crystal	space group	functional	unscreened plasma energy of free electrons [eV]	least unscreened plasma energy over polarisations [eV]	lowest plasmon [eV]	plasmonic quality −ε1/ε2 at 633 nm	sunlight absorbed by an opaque piece [%]	daylight through a 10 nm film [%]
tetragonal Ag1 Au2 Mg2 Sc2 Zn1	P-4m2	DFT (r2SCAN)	5.06	4.99	12.15	0.76	34	46